According to PBE0-D3(BJ) on r2SCAN+rVV10 geometries, the reaction Si-N + HF → Si-F + H-N of one molecule with one Si-N bond in Si52N56H16 model of Si-rich a-SiN:H with 13% hydrogen content (single representative site, d(Si–N) = 1.75 Å, attacked Si coordination: 1 H + 3 N, leaving N coordination: 3 Si, ∠Si–N–Si = 108° and 125° to the breaking bond) (remark: the glass is a bond-switching model) has a theoretical Γ-point band gap of the cell before the molecule is introduced of 3.99 eV and a theoretical Γ-point electronic gap of the cell in the initial state (molecule in place, not yet reacted) of 3.99 eV.
At the PBE0-D3(BJ) on r2SCAN+rVV10 geometries level, the reaction Si-O + HF → Si-F + H-O of one molecule with one Si-O bond in amorphous Hf2Si2O5N2 (at one 1.64 Å bond picked for a low transition state and for a low product, with the attacked Si bonded to 3 O and 1 N, and the leaving O to 1 Si and 2 Hf at angles of 90° and 138° to the bond) (remark: a learned potential made the glass) shows a theoretical Γ-point band gap of the cell before the molecule is introduced of 4.96 eV and a theoretical Γ-point electronic gap of the cell in the initial state (molecule in place, not yet reacted) of 4.98 eV.
According to r2SCAN+rVV10, the reaction Zn-O + H2O → Zn-OH + H-O of one molecule with one Zn-O bond in amorphous-phase InGaZnO4 (single representative site, r(Zn–O) = 1.89 Å, 4 O on the attacked Zn, 2 Ga + 1 Zn on the leaving O, angles to the bond 114°/128°) (remark: a learned potential made the glass) has a theoretical Γ-point band gap of the cell before the molecule is introduced of 1.43 eV and a theoretical Γ-point electronic gap of the cell in the initial state (molecule in place, not yet reacted) of 1.53 eV.
According to r2SCAN+rVV10, the reaction P-O + NH3 → P-NH2 + H-O of one molecule with one P-O bond in BPSG dielectric containing three boron and two phosphorus atoms per 14 silicon atoms (represented by Si28B6P4O75) (local geometry of one 1.56 Å bond selected for an energetically low transition state: target P linked to 4 O, outgoing O to 1 B and 1 P at 110° relative to the reacting bond) (remark: the glass is a bond-switching model) has a theoretical Γ-point band gap of the cell before the molecule is introduced of 5.61 eV, a theoretical Γ-point electronic gap of the cell in the initial state (molecule in place, not yet reacted) of 5.16 eV and a theoretical Γ-point electronic gap of the cell in the reaction's final state of 5.36 eV.
At the PBE0-D3(BJ) on r2SCAN+rVV10 geometries level, the reaction Si-O + HBr → Si-Br + H-O of one molecule with one Si-O bond in phosphosilicate glass (PSG) with P:Si = 1:8 (Si32P4O74 model) (one representative site, d(Si–O) = 1.61 Å, ∠Si–O–Si = 162°, attacked Si bound to 4 O, leaving O to 2 Si) (remark: the glass is a bond-switching model; the attacked bond doesn't fully break) shows a theoretical E_LUMO − E_HOMO at Γ for the TS cell of 6.24 eV and a theoretical Γ-point electronic gap of the cell in the reaction's final state of 6.46 eV.
At the PBE0-D3(BJ) on r2SCAN+rVV10 geometries level, the reaction Si-C + HCl → Si-Cl + H-C of one molecule with one Si-C bond in hydrogenated amorphous silicon carbonitride (SiCN:H) with 39% H (modelled as Si36N22C28H54) (at one 1.91 Å bond picked as typical, with the attacked Si bonded to 1 N and 3 C, and the leaving C to 4 Si at angles of 99°, 102° and 108° to the bond) (remark: the glass is a bond-switching model) shows a theoretical Γ-point band gap of the cell before the molecule is introduced of 5.46 eV.
At the PBE0-D3(BJ) on r2SCAN+rVV10 geometries level, the reaction Si-C + NH3 → Si-NH2 + H-C of one molecule with one Si-C bond in carbon-bridged OSG (SiCOH) with bridging CH2:O = 1:3 (model Si32C16O48H32) (a single typical 1.87 Å bond between the attacked Si (bound to 2 O, 2 C) and the leaving C (bound to 2 H, 2 Si, angles to the bond 109°, 110°, 111°)) (remark: the glass is a bond-switching model) shows a theoretical Γ-point band gap of the cell before the molecule is introduced of 7.17 eV, a theoretical Γ-point electronic gap of the cell in the initial state (molecule in place, not yet reacted) of 7.10 eV, a theoretical E_LUMO − E_HOMO at Γ for the TS cell of 5.69 eV and a theoretical Γ-point electronic gap of the cell in the reaction's final state of 6.67 eV.
According to r2SCAN+rVV10, the reaction Si-O + H2O → Si-OH + H-O of one molecule with one Si-O bond in 7 at.% F-doped silica glass (SiOF) modeled as Si36F8O68 (one representative site, d(Si–O) = 1.62 Å, ∠Si–O–Si = 150°, attacked Si bound to 4 O, leaving O to 2 Si) (remark: the glass is a bond-switching model) has a theoretical Γ-point band gap of the cell before the molecule is introduced of 6.45 eV, a theoretical Γ-point electronic gap of the cell in the initial state (molecule in place, not yet reacted) of 5.54 eV, a theoretical E_LUMO − E_HOMO at Γ for the TS cell of 6.00 eV and a theoretical Γ-point electronic gap of the cell in the reaction's final state of 6.03 eV.
At the PBE0-D3(BJ) on r2SCAN+rVV10 geometries level, the reaction Si-N + HF → Si-F + H-N of one molecule with one Si-N bond in amorphous Si3N4 (at one 1.74 Å bond picked as typical, with the attacked Si bonded to 4 N, and the leaving N to 3 Si at angles of 109° and 130° to the bond) (remark: a learned potential made the glass; the molecule splits at another bond first; the attacked bond doesn't fully break) shows a theoretical Γ-point electronic gap of the cell in the reaction's final state of 4.94 eV.
According to PBE0-D3(BJ) on r2SCAN+rVV10 geometries, the reaction Si-CH3 + HCl → Si-Cl + CH4 of one molecule with one Si-CH3 bond in organosilica glass (SiCOH) with Si:CH3 = 3:2 (model composition Si27C18O45H54) (one bond selected for low ETS, r = 1.84 Å, θ(Si–C–X) = 109°/112°/112°, nearest neighbors of attacked Si: 3 O and 1 C, of leaving C: 3 H and 1 Si) (remark: the glass is a bond-switching model) has a theoretical Γ-point band gap of the cell before the molecule is introduced of 7.97 eV, a theoretical Γ-point electronic gap of the cell in the initial state (molecule in place, not yet reacted) of 8.08 eV, a theoretical E_LUMO − E_HOMO at Γ for the TS cell of 6.38 eV and a theoretical Γ-point electronic gap of the cell in the reaction's final state of 8.00 eV.
According to PBE0-D3(BJ) on r2SCAN+rVV10 geometries, the reaction Si-H + H2S → Si-SH + H2 of one molecule with one Si-H bond in Si44N62H26 model of a-SiN:H with 20% hydrogen content (scissile bond 1.48 Å, one site picked for low product energy, Si reaction center bound to 1 H and 3 N, departing H bound to 1 Si) (remark: the glass is a bond-switching model) has a theoretical Γ-point band gap of the cell before the molecule is introduced of 5.20 eV, a theoretical Γ-point electronic gap of the cell in the initial state (molecule in place, not yet reacted) of 5.19 eV, a theoretical E_LUMO − E_HOMO at Γ for the TS cell of 4.89 eV and a theoretical Γ-point electronic gap of the cell in the reaction's final state of 5.16 eV.
According to PBE0-D3(BJ) on r2SCAN+rVV10 geometries, the reaction Si-O + H2O → Si-OH + H-O of one molecule with one Si-O bond in amorphous SiO2 (densified) (one representative site, d(Si–O) = 1.62 Å, ∠Si–O–Si = 137°, attacked Si bound to 4 O, leaving O to 2 Si) (remark: the glass is a bond-switching model) has a theoretical Γ-point band gap of the cell before the molecule is introduced of 8.19 eV and a theoretical Γ-point electronic gap of the cell in the initial state (molecule in place, not yet reacted) of 7.69 eV.
At the r2SCAN+rVV10 level, the reaction Si-O + HCl → Si-Cl + H-O of one molecule with one Si-O bond in methyl-terminated OSG (SiCOH) with Me/Si = 1.0 (Si22C22O33H66 cell) (a single typical 1.61 Å bond between the attacked Si (bound to 3 O, 1 C) and the leaving O (bound to 2 Si, bond angle 149°)) (remark: the glass is a bond-switching model) shows a theoretical Γ-point band gap of the cell before the molecule is introduced of 5.89 eV, a theoretical Γ-point electronic gap of the cell in the initial state (molecule in place, not yet reacted) of 5.98 eV, a theoretical E_LUMO − E_HOMO at Γ for the TS cell of 5.76 eV and a theoretical Γ-point electronic gap of the cell in the reaction's final state of 5.80 eV.
At the r2SCAN+rVV10 level, the reaction Si-H + HF → Si-F + H2 of one molecule with one Si-H bond in hydrogenated a-SiC containing 42 atom % H (Si40C44H60 supercell) (single representative site, d(Si–H) = 1.48 Å, attacked Si coordination: 1 H + 3 C, leaving H coordination: 1 Si) (remark: the glass is a bond-switching model) shows a theoretical Γ-point band gap of the cell before the molecule is introduced of 3.16 eV, a theoretical Γ-point electronic gap of the cell in the initial state (molecule in place, not yet reacted) of 3.15 eV, a theoretical E_LUMO − E_HOMO at Γ for the TS cell of 3.12 eV and a theoretical Γ-point electronic gap of the cell in the reaction's final state of 3.19 eV.
At the PBE0-D3(BJ) on r2SCAN+rVV10 geometries level, the reaction Si-O + NH3 → Si-NH2 + H-O of one molecule with one Si-O bond in OSG (SiCOH) with one methyl group per three Si atoms (modeled as Si30C10O55H30) (one bond selected for low ETS, r = 1.62 Å, CN(attacked Si) = 4 O, CN(leaving O) = 2 Si, θ(Si–O–Si) = 122°) (remark: the glass is a bond-switching model) shows a theoretical Γ-point band gap of the cell before the molecule is introduced of 8.08 eV, a theoretical E_LUMO − E_HOMO at Γ for the TS cell of 7.74 eV and a theoretical Γ-point electronic gap of the cell in the reaction's final state of 7.73 eV.
At the PBE0-D3(BJ) on r2SCAN+rVV10 geometries level, the reaction Hf-O + H2O → Hf-OH + H-O of one molecule with one Hf-O bond in amorphous HfO2 (at one 2.2 Å bond picked as typical, with the attacked Hf bonded to 6 O, and the leaving O to 4 Hf at angles of 99°, 102° and 105° to the bond) (remark: a learned potential made the glass) shows a theoretical Γ-point band gap of the cell before the molecule is introduced of 6.44 eV and a theoretical Γ-point electronic gap of the cell in the initial state (molecule in place, not yet reacted) of 6.50 eV.
According to PBE0-D3(BJ) on r2SCAN+rVV10 geometries, the reaction Si-N + H2 → Si-H + H-N of one molecule with one Si-N bond in amorphous Si40O40N18C10H14 cell representing SiOCN with 11 at.% H (single representative site, d(Si–N) = 1.71 Å, attacked Si coordination: 1 O + 3 N, leaving N coordination: 3 Si, ∠Si–N–Si = 117° and 135° to the breaking bond) (remark: the glass is a bond-switching model; the attacked bond doesn't fully break) has a theoretical Γ-point electronic gap of the cell in the reaction's final state of 6.00 eV.
According to PBE0-D3(BJ) on r2SCAN+rVV10 geometries, the reaction Zr-O + H2 → Zr-H + H-O of one molecule with one Zr-O bond in amorphous-phase ZrO2 (at one 2.16 Å bond selected for low product energy, attacked Zr coordinated by 6 O, leaving O by 3 Zr, Zr–O–Zr angles of 101° and 102° to the breaking bond) (remark: a learned potential made the glass) has a theoretical Γ-point band gap of the cell before the molecule is introduced of 5.95 eV and a theoretical Γ-point electronic gap of the cell in the initial state (molecule in place, not yet reacted) of 5.84 eV.
According to r2SCAN+rVV10, the reaction Si-O + HCl → Si-Cl + H-O of one molecule with one Si-O bond in amorphous-phase Si2N2O (for one 1.63 Å Si–O bond selected for low transition-state energy, attacked Si coordinated by 3 O and 1 N, leaving O by 2 Si, Si–O–Si angle 122°) (remark: a learned potential made the glass) has a theoretical Γ-point band gap of the cell before the molecule is introduced of 4.11 eV and a theoretical Γ-point electronic gap of the cell in the initial state (molecule in place, not yet reacted) of 4.16 eV.
According to PBE0-D3(BJ) on r2SCAN+rVV10 geometries, the reaction Si-H + H2O → Si-OH + H2 of one molecule with one Si-H bond in a-SiCN:H with 21 at.% H (modeled as Si46N32C26H28) (single representative site, d(Si–H) = 1.46 Å, attacked Si coordination: 1 H + 3 N, leaving H coordination: 1 Si) (remark: the glass is a bond-switching model; this glass's gap and easiest reactions may be those of defects) has a theoretical Γ-point band gap of the cell before the molecule is introduced of 4.64 eV, a theoretical Γ-point electronic gap of the cell in the initial state (molecule in place, not yet reacted) of 4.71 eV, a theoretical E_LUMO − E_HOMO at Γ for the TS cell of 4.65 eV and a theoretical Γ-point electronic gap of the cell in the reaction's final state of 4.60 eV.
According to PBE0-D3(BJ) on r2SCAN+rVV10 geometries, the reaction Al-O + CH3OH → Al-OCH3 + H-O of one molecule with one Al-O bond in amorphous Al2O3 (at one 2.08 Å bond picked for a low transition state, with the attacked Al bonded to 5 O, and the leaving O to 3 Al at angles of 88° and 125° to the bond) (remark: a learned potential made the glass; the attacked bond doesn't fully break; a higher saddle may lie on the way) has a theoretical E_LUMO − E_HOMO at Γ for the TS cell of 6.37 eV.
At the PBE0-D3(BJ) on r2SCAN+rVV10 geometries level, the reaction B-C + HF → B-F + H-C of one molecule with one B-C bond in amorphous Si28B24N54C8H10 cell representing SiBCN with 8 at.% H (for a single B–C bond of 1.57 Å chosen as representative, the attacked B having 2 N and 1 C nearest neighbours and the leaving C having 2 B and 2 Si, at 108°, 113° and 114° to the bond) (remark: the glass is a bond-switching model; this glass's gap and easiest reactions may be those of defects) shows a theoretical Γ-point band gap of the cell before the molecule is introduced of 3.82 eV.
At the PBE0-D3(BJ) on r2SCAN+rVV10 geometries level, the reaction Y-O + H2O → Y-OH + H-O of one molecule with one Y-O bond in amorphous-phase Y2Si2O7 (one Y–O bond (2.32 Å, chosen for a low saddle-point energy), Y under attack 8-fold coordinated by O, leaving O shared by 1 Si and 2 Y at 100° and 163° to the bond) (remark: a learned potential made the glass) shows a theoretical Γ-point band gap of the cell before the molecule is introduced of 6.71 eV and a theoretical Γ-point electronic gap of the cell in the initial state (molecule in place, not yet reacted) of 6.77 eV.
At the PBE0-D3(BJ) on r2SCAN+rVV10 geometries level, the reaction Al-O + H2O → Al-OH + H-O of one molecule with one Al-O bond in amorphous-phase Zr2Al2O7 (one 1.79 Å bond screened for low product energy, nearest neighbours 4 O for the attacked Al and 2 Al plus 1 Zr for the leaving O, whose remaining bonds lie 112° and 135° from this one) (remark: a learned potential made the glass) shows a theoretical Γ-point band gap of the cell before the molecule is introduced of 6.10 eV.